Computed values

Formula  Symmetry  Case  Method  Remark  Result
In2SeS  P63mc  -  PBE+D3(BJ)  -  reciprocal of the direction-averaged inverse hole effective mass 0.203 m0
Na4O12IBr3  R3  -  r2SCAN  -  reciprocal of the direction-averaged inverse hole effective mass 4.005 m0
NaLiSi4N6  Cm  -  rSCAN  -  reciprocal of the direction-averaged inverse hole effective mass 2.295 m0
K3AuSi4  Pmmn  -  optB88-vdW  -  reciprocal of the direction-averaged inverse hole effective mass 0.698 m0
ZrNCl (zirconium chloronitride)  R-3m  -  r²SCAN+rVV10  -  reciprocal of the direction-averaged inverse hole effective mass 0.954 m0
Mg3CdZn4O8  P3m1  -  PBEsol  -  reciprocal of the direction-averaged inverse hole effective mass 0.642 m0; energy of mixing ΔE_mix (reference states: CdZnO2 and MgZnO2, both in space group P3m1) -1.472 meV/atom
MoSSe  P6_3mc  two-dimensional crystal, 1 layer  r²SCAN+rVV10  -  reciprocal of the direction-averaged inverse hole effective mass 0.639 m0
WMoS4  Cm  -  PBE  -  reciprocal of the direction-averaged inverse hole effective mass 0.693 m0
ordered Hf0.5Zr0.5Se2  C2/m  two-dimensional crystal, 1 layer  PBE+D3(BJ)  -  reciprocal of the direction-averaged inverse hole effective mass 0.172 m0
ordered HfS1.5Se0.5  Cm  two-dimensional crystal, 2 layers  rVV10  -  reciprocal of the direction-averaged inverse hole effective mass 0.221 m0
Sb2Te3  R-3m  sheet, 1 layer  LDA (VWN)  -  reciprocal of the direction-averaged inverse hole effective mass 0.219 m0
ScSb3Se2Te4  Pm  -  PBE+D3(BJ)  -  reciprocal of the direction-averaged inverse hole effective mass 0.141 m0
MgZnSi2O6  Cm  -  PBEsol  doubtful  reciprocal of the direction-averaged inverse hole effective mass 2.056 m0
BaTaSbO6  P312  -  PBEsol  -  reciprocal of the direction-averaged inverse hole effective mass 1.965 m0; Hill-averaged shear modulus G_H 38.52 GPa; isotropic Young's modulus in the Voigt–Reuss–Hill (VRH) scheme 101.4 GPa; elastic tensor component C11 204.4 GPa; elastic tensor component C12 106.1 GPa
Cd2Zn2SeTe3  Pmm2  -  LDA  -  reciprocal of the direction-averaged inverse hole effective mass 0.091 m0
SnGe2N4  P21/m  -  MS2  doubtful  reciprocal of the direction-averaged inverse hole effective mass 4.629 m0
InGaS3  Cc  -  PBE  doubtful  reciprocal of the direction-averaged inverse hole effective mass 0.696 m0
InAlS3  R3c  -  PBEsol  -  reciprocal of the direction-averaged inverse hole effective mass 0.650 m0
MgCdZn4O6  Cm  -  LDA  -  reciprocal of the direction-averaged inverse hole effective mass 0.532 m0
delta-gallium monoselenide  P6_3mc  two-dimensional crystal, 1 layer  PBE+D3(BJ)  -  reciprocal of the direction-averaged inverse hole effective mass 3.019 m0
TiSiCO6  P2  -  PBE  doubtful  reciprocal of the direction-averaged inverse hole effective mass 2.032 m0
Ag5Cl3IBr  Imm2  -  PBEsol  doubtful  reciprocal of the direction-averaged inverse hole effective mass 0.631 m0
Fe4SbAs3S4  P1  -  r2SCAN  doubtful  reciprocal of the direction-averaged inverse hole effective mass 1.357 m0
In2AlGaS6  R3  -  LDA  -  reciprocal of the direction-averaged inverse hole effective mass 0.619 m0; Hill-averaged shear modulus G_H 33.57 GPa; isotropic Young's modulus in the Voigt–Reuss–Hill (VRH) scheme 90.01 GPa; maximum phonon frequency at Γ (simulation cell) 371.3 cm^-1; energy of mixing ΔE_mix (reference states: InGaS3 and InAlS3, both in space group R32) -1.132 meV/atom; polycrystalline Poisson's ratio ν (Hill average) 0.341